Formula, Symmetry, Method, Result
Li2AlBS4, I-4, r2SCAN, volume 17.4 Å³/atom
LiLa2HO3, #71, r2SCAN, calculated least direct gap 3.12 eV